At the PBE level, HfZrCN (P3m1) (4 + 4 superlattice) (remark: doubtful: it includes the strain energy of another functional's geometry) shows an E_form of -1.33 eV atom⁻¹.